DFT results

cubic sodium tungsten bronze (NaWO$_3$) (temperature: 1200) was studied in PET-MAD corrected by r²SCAN, by heating in classical dynamics, where its onset temperature of the first change in average crystal symmetry in MD heating runs using a DFT-corrected machine-learning potential equals 112 K.